Simulation summary

According to r2SCAN, B replacing C (BC) in C₂Hf₄Si (space group #11) (1 in 8) has a mean density of states in a window of roughly ±0.4 eV centred on E_F of 0.385 states/eV per atom. According to HSE06, Pt6Zn8Al (space group R-3) has a mean density of states in a window of roughly ±0.4 eV centred on E_F of 0.323 states/eV per atom. At the HISS level, Pb3Sn2HgTe6 (space group P-1) shows a mean density of states in a window of roughly ±0.4 eV centred on E_F of 0.172 states/eV per atom. At the r2SCAN+rVV10 level, CdCu₆O₁₂Sn₄Zn (space group #107) shows a mean density of states in a window of roughly ±0.4 eV centred on E_F of 0.337 states/eV per atom. At the r2SCAN level, LiRuO3 (space group C2/m) shows a mean density of states in a window of roughly ±0.4 eV centred on E_F of 0.437 states/eV per atom, a VRH shear modulus G of 58.23 GPa, a Hill-averaged Young's modulus of 147.0 GPa and a ν_H of 0.262. According to r2SCAN+SOC, the neutral F vacancy (VF) in F₆NbZn (space group #149) (24-atom cell) has a mean density of states in a window of roughly ±0.4 eV centred on E_F of 0.692 states/eV per atom. According to PBEsol, K replacing La (KLa) in Ge₄La₂MgRh₃ (space group #115) (1 in 8) has a mean density of states in a window of roughly ±0.4 eV centred on E_F of 0.619 states/eV per atom. According to EV93, the neutral Ge vacancy (VGe) in AuGe₂In₃Sr₃ (space group #157) (27-atom cell) has a mean density of states in a window of roughly ±0.4 eV centred on E_F of 0.287 states/eV per atom.